Computed values

At the RPBE on rescaled r2SCAN geometries level, cleavage through a sheet of Ti on Cu sites in the (111) plane of Cu in Fm-3m (4.52 Ti per nm² or 1 per 4 primitive cells of the plane, neutral cell, cut between atomic planes 2.06 Å apart) (remark: not checked against measurements) shows a change in the rigid work of separation per Ti atom (from the pure crystal's) of 0.13 eV, a peak traction (in rigid separation, estimated at r2SCAN's peak opening) of 17.7 GPa and a relative change in the peak traction (from the pure crystal's, estimated at r2SCAN's peak opening) of 1.9 %.
At the r2SCAN on rescaled PBEsol geometries level, cleavage along a (0001) plane doped with Ti at Co sites in cobalt (Co) in P63/mmc (Ti areal density 4.78 nm⁻², i.e. 1 per 4 in-plane primitive cells, uncharged cell, interlayer spacing 1.98 Å at the cut) (remark: not checked against measurements) shows a change in the rigid work of separation per Ti atom (from the pure crystal's) of -0.02 eV, a peak traction (in rigid separation, estimated at PBEsol's peak opening) of 33.4 GPa and a relative change in the peak traction (from the pure crystal's, estimated at PBEsol's peak opening) of -3.8 %.